{"formula": "Co2Ni3", "sg": "Immm", "case": "lattice fixed to that of Rh2Ni3", "xc": "DFT (PBEsol)", "mean NN distance [angstrom]": 2.521, "mean Co-site bond distance (CN = 12) [angstrom]": 2.547}
{"formula": "RbCdCl2Br", "sg": "P4/mmm", "case": "lattice fixed to that of CsCdCl2Br", "xc": "HSE06 hybrid DFT", "mean NN distance [angstrom]": 2.895, "mean Rb-site bond distance (CN = 12) [angstrom]": 3.809}